Ni$_3$AuSn$_2$ (space group P6$_3$/mmc)
functional: DFT-PBEsol
ΔE relative to the P6/mmm ordered structure (67% unlike pairs): -76.31 meV per atom